{"compound": "orthorhombic magnesium nickel oxide (MgNiO2)", "space_group": "Imma, #74", "method": "r²SCAN+U", "remark": "without scattering by spins", "lattice thermal conductivity along the a axis at 300 K from the Boltzmann transport equation with r2SCAN+U [W/(m·K)]": 38.48, "b-axis lattice thermal conductivity κl at T = 300 K from Boltzmann transport theory at the r²SCAN+U level [W/(m·K)]": 38.34, "c-axis lattice thermal conductivity at 300 K from the Boltzmann transport equation with r2SCAN+U [W/(m·K)]": 35.48, "maximum directional κL at 300 K from the r2SCAN+U phonon Boltzmann transport equation [W/(m·K)]": 38.48, "directionally averaged isotopically pure lattice thermal conductivity κ_lat at 300 K from the Boltzmann transport equation with r²SCAN+U [W/(m·K)]": 38.39}
{"compound": "monoclinic Ge2Si8Ta2W3", "space_group": "C2, #5", "system": "(001) slab", "method": "r²SCAN+rVV10", "work function Φ [eV]": 4.2}
{"compound": "rhombohedral GeInS", "space_group": "R-3m, #166", "method": "r²SCAN+rVV10", "shear modulus μ [GPa]": 23, "elastic modulus [GPa]": 58}
{"compound": "trigonal intermetallic Sc2MoOs3", "space_group": "P-3m1, #164", "method": "r²SCAN+rVV10", "calculated band gap Eg [eV]": 0.0}
{"compound": "LuInS2", "space_group": "R-3m", "system": "temperature: 300, bands: hse06, carriers: electrons, doping: 19", "method": "strained cells' levels (r²SCAN, without spin-orbit coupling)", "CBM deformation potential E_def [eV]": 3.4}
{"compound": "hexagonal AlS (aluminum monosulfide)", "space_group": "P6_3/mmc, #194", "method": "r2SCAN", "mean atomic volume [Å3/atom]": 23}
{"compound": "rhombohedral SiC (silicon carbide)", "space_group": "R-3m, #166", "method": "HSE06", "calculated smallest valence-to-conduction band separation at the same k-point [eV]": 2.03, "experimental value": "SiC (cubic, F-43m): smallest direct gap 6.0 eV (300 K)"}
{"compound": "triclinic thallium rhodium sulfide (TlRh5S8)", "space_group": "P-1, #2", "system": "temperature: 600, bands: hse06, carriers: holes, doping: 19", "method": "phonons at Γ and the response to a field (r²SCAN)", "static dielectric constant εs (AMSET input)": 27.8, "ħω_po [meV]": 8}
{"compound": "InGaAsP", "space_group": "Pmm2", "system": "start: r²SCAN, carriers: holes", "method": "G0W0 from r²SCAN, with spin-orbit coupling where it matters, averaged at 300 K, over all directions", "direction-averaged hole mass from G0W0 [mₑ]": 0.28}
{"compound": "trigonal terbium aluminum germanide (TbAl2Ge2)", "space_group": "P-3m1, #164", "system": "(01-11) slab", "method": "r2SCAN", "work function Φ [eV]": 3.5}
{"compound": "tetragonal intermetallic Ir5Al3", "space_group": "P4/mmm, #123", "system": "(104) slab", "method": "r2SCAN", "surface energy γ [J m⁻²]": 1.9}
{"compound": "tetragonal manganese iron arsenide (Mn5FeAs4)", "space_group": "P-4m2, #115", "method": "r2SCAN", "highest magnetic moment on any atom [μB]": 4.23, "magnetization [T]": 0.00, "magnitude of the spin polarisation P at the Fermi energy [%]": 0.00, "E(lowest non-FM order) − E(FM) [meV per magnetic atom]": -304}